{"compound": "near-interface O vacancy in GeO2/Ge(001)", "system": "site in the amorphous GeO2 film, 4.9 Å off interface 2, CN = 2 (Ge)", "method": "hybrid DFT (HSE06)", "remark": "one site in one model; a metastable level; this method missed its lab check", "defect level (-1/-2) above EV of germanium [eV]": 0.26, "trap level depth Ec − Et for the -1/-2 transition, relative to Ec of germanium [eV]": 0.41, "(-1/-2) charge transition level above the VBM of amorphous GeO2 [eV]": 3.57, "E_CBM(a-GeO2) − ε(-1/-2) [eV]": 1.62}
{"compound": "β-Si3N4", "space_group": "P63/m", "system": "Si on N's site, charge +1, on the N site with 3 Si at 1.73 Å, atom: N with 4 Si at 1.87 to 1.94 Å, 1.9 Å from the defect", "method": "r2SCAN ΔSCF", "remark": "such values missed their lab check", "N 1s BE shift referenced to the same crystallographic site in the pristine host [eV]": 2.15, "N 1s core-level shift with respect to the site-averaged pristine bulk value [eV]": 1.85, "initial-state term of ΔEB(N 1s) (defective minus perfect crystal, same site) [eV]": 2.64, "final-state relaxation contribution to the N 1s BE shift from the perfect-lattice value at the same site [eV]": -0.49}
{"compound": "Si2 on the Si-terminated IrSi(011) surface (axes b < a < c)", "method": "rev-vdW-DF2", "Bader charge on the adsorbate (net) [e]": 1.25, "change in work function due to adsorption of one adsorbate per 1.57 nm² [eV]": -0.13, "upper end of the adsorbate's harmonic vibrational spectrum [cm⁻¹]": 368}
{"compound": "aqueous cleavage of the Si-N bond of Si(NH2)2-NH in the ring Si(NH2)2NH(SiH2NH)2 (a cluster model of silicon nitride) by water", "system": "extra explicit H2O: 3, medium: pure water, mechanism: associative", "method": "ωB97M-V/C-PCM//B3LYP-D4", "remark": "this method missed its lab check; the change with temperature is unreliable; ωB97M-V's Si-N barriers are far below those from measured etch rates", "log10 of the Eyring rate constant per bond (s⁻¹) in pure water at 80 °C": -0.7, "log10 of the Eyring rate constant per bond (s⁻¹) in pure water at 160 °C": 0.2}
{"compound": "gaseous MoH5", "method": "PBE0-D3(BJ)", "shortest center-to-ligand Mo-H distance [angstrom]": 1.643, "upper end of the range of central Mo to ligand H distances [angstrom]": 1.702, "intrinsic atomic orbital (IAO) charge of the central Mo atom [e]": 0.65, "QTAIM charge on the central Mo [e]": 1.40}
{"compound": "intermetallic YAg2", "space_group": "I4/mmm", "system": "r2SCAN-relaxed structure", "method": "HSE06 + Boltzmann transport with a constant relaxation time", "remark": "the same calculation in r2SCAN missed its lab check on Hall coefficients for a constant mean free path", "low-field ordinary Hall constant at 295 K for a field applied along the a direction (positive if hole-like) [×10⁻¹⁰ m³/C]": -3.67, "295 K low-field ordinary Hall coefficient (B along c, electrons negative, holes positive) [×10⁻¹⁰ m³/C]": 1.15, "low-field ordinary Hall constant at 295 K, averaged over field directions (positive if hole-like) [×10⁻¹⁰ m³/C]": -2.06}
{"compound": "diamond-cubic germanium", "space_group": "Fd-3m", "system": "Li_Ge center, charge state -3, Li relaxed off-center, resembling an interstitial–vacancy pair, free-carrier scattering neglected", "method": "HSE06 (partly with r2SCAN force constants) + T-matrix and Boltzmann transport", "remark": "the same calculation in r2SCAN missed its lab check on dopants that give free carriers; rough, as its electronic state depends on the k-points; rough, as an atom is too loosely held to be harmonic", "lattice thermal conductivity (LTC) with 1 × 10^17 defects/cm^3 at T = 300 K [W/mK]": 66.2, "lattice thermal conductivity κL (300 K, 1e18 defects/cm³) [W/mK]": 64.1, "phonon thermal conductivity at 300 K and a defect density of 1 × 10¹⁹ cm⁻³ [W/mK]": 51.3, "lattice contribution to the thermal conductivity at 300 K with 1 × 10²⁰ defects per cm³ [W/mK]": 24.6}
{"compound": "WF6 adsorbed on TiN(111), with a full layer of O in the places of the next N", "system": "coverage 1.08 per nm², intact", "method": "r2SCAN+rVV10", "remark": "an idealized termination", "shortest nonbonded distance from F of the adsorbed species to Ti of the substrate surface [angstrom]": 3.40, "maximum change in W–F bond length upon adsorption [angstrom]": 0.003}
{"compound": "aqueous-phase Si–F bond scission in SiH3-F by water (aided by HF)", "system": "3 additional explicit water molecules, 1 M etchant, associative mechanism", "method": "ωB97M-V/C-PCM//B3LYP-D4", "remark": "this method missed its lab check", "free energy of the pre-reaction complex with respect to the isolated reactants at 25 °C [kJ mol⁻¹]": 27.0, "G_rel of the intermediate (adduct, 25 °C, separated reactants as reference) [kJ mol⁻¹]": 24.2, "relative Gibbs energy of TS2 at 25 °C (Si-F cleavage and 5 H transfers, separated reactants set to zero) [kJ mol⁻¹]": 67.7, "relative free energy of the product complex (PC) at 25 °C, with the sum of the isolated reactants set to zero [kJ mol⁻¹]": 56.6}
{"compound": "Σ51 (1 1 10)[1-10] symmetric tilt grain boundary in bcc Mo", "method": "LAK + Landauer transport", "remark": "the same calculation in r2SCAN missed its lab check", "resistance-area product [fΩ m²]": 0.630, "electron reflection coefficient R (mean) [%]": 42.9, "Landauer–Büttiker conductance per unit area [×10¹⁵ S/m²]": 0.6814}
{"compound": "tetragonal PbTiO3(001) thin film (space group P4mm) with palladium (001) top and bottom electrodes shorted together", "system": "17 cation planes thick, ending in TiO2, fcc Pd strained to fit the film, abrupt single-domain model", "method": "LDA on r2SCAN+rVV10 geometries", "remark": "the same calculation in r2SCAN+rVV10 missed its lab check; carriers spilled into the film in r2SCAN+rVV10, so barriers and fields reflect a pinned band edge, not the interface; includes any change in the interface's bonding", "ferroelectric modulation of the electron barrier height (polarisation away from minus towards the electrode) [eV]": 0.98}
{"compound": "F occupying the oxygen site in a-InGaZnO4 cooled from the melt at 3 K/ps", "method": "HISS", "remark": "a learned potential made the glass; not checked against measurements; some sites trap no further electrons; some of its traps are shallow in r2SCAN, and may ionise in a larger cell", "standard deviation of the ε(+1/-1) transition level across defect sites [eV]": 0.24}